Calculated properties

Crystal & Case & Method & Remark & Result \\
\hline
O-covered Mo(110) (0.50 ML, threefold sites, 2×1) & C atom (in C12H10Co2O6; bonded to O and Co; one of 5 alike) of reacted dicobalt hexacarbonyl tert-butylacetylene (rearranged), at a coverage of 0.55/nm² & r²SCAN+rVV10 & other products may be lower & interatomic distance between bonded C and O atoms 1.14 Å; interatomic distance between bonded C and Co atoms 1.78 Å; height relative to the topmost heavy atom of the surface before adsorption 2.5 Å \\
clean (-111)-oriented monoclinic HfO$_{2}$ surface & C atom (bonded to O and W; one of 5 alike) of intact adsorbed W(CO)6, at a coverage of 0.76/nm² & r²SCAN+rVV10 & - & interatomic distance between bonded C and O atoms 1.14 Å; interatomic distance between bonded C and W atoms 2.10 Å; height relative to the topmost heavy atom of the surface before adsorption 4.1 Å \\
Si(100)-(2×1):H with H–Si–Si–H dimers & C atom (in C2HCoO2; bonded to O and Co; one of 2 alike) of the adsorbed product of the step Si-H* + CoCp(CO)2 → Si-Co(CO)2* + CpH, at a coverage of 0.85/nm² & r²SCAN+rVV10 & the product may have lower forms & interatomic distance between bonded C and O atoms 1.15 Å; interatomic distance between bonded C and Co atoms 1.76 Å; height relative to the topmost heavy atom of the surface before adsorption 1.8 Å \\